First-principles data

| Crystal | Space group | Functional | Result |
|---|---|---|---|
| SnPd₆Y₂ | #164 | DFT-r2SCAN | interband ε2 (3 eV) 12; interband ε2 (5 eV) 6.0 |
| NiAgKCl₆ | #149 | r²SCAN+U+rVV10 | magnetic moment 0.00 μB per atom |
| SnNp₂Rb₂Se₆ | #12 | r²SCAN+rVV10 | nearest neighbours (Np–Se) 2.84 Å; nearest neighbours (Sn–Se) 3.00 Å; nearest neighbours (Rb–Se) 3.44 Å |
| BaY5Ag6 | Cmmm | DFT-r2SCAN | electrons per atom (filled shells, Ba 5p) 5.9; band centre from the Fermi level (filled shells, Ba 5p) -13.81 eV; electrons per atom (filled shells, Y 4d) 2.2; band centre from the Fermi level (filled shells, Y 4d) -1.82 eV; electrons per atom (filled shells, Ag 4d) 9.8; band centre from the Fermi level (filled shells, Ag 4d) -5.17 eV |